{"formula": "α-alumina", "case": "Pt_{Al}, charge -2, spin 1/2, about C1 symmetry, nucleus: O with 4 Al at 1.86 to 1.99 Å, 2.82 Å from the atom with the most spin", "xc": "PBEsol on HSE06 geometries", "remark": "this charge is never the stable one", "¹⁷O A_iso [MHz]": -5.69, "uniaxial hyperfine constant b of the oxygen-17 nucleus (A∥ = a + 2b) [MHz]": -1.64, "electric quadrupole interaction constant eQV_zz/h of O-17 [MHz]": 2.32, "Voronoi spin population of the atom [electrons]": 0.009}